Simulation summary

## K$_{2}$FeGeTe$_{4}$ (space group I$\bar{4}$2m, tetragonal)
sX-LDA results
remark: doubtful: the run may have ended in a false, metastable or unconverged electronic or spin state
maximum atom-resolved spin moment: 4.101 Bohr magnetons

## Mg$_{5}$Bi (space group P$\bar{6}$2m, hexagonal)
rMS-RPBEl results
remark: doubtful
N(E) within ~0.2 eV of E$_{F}$: 0.508 states/eV per atom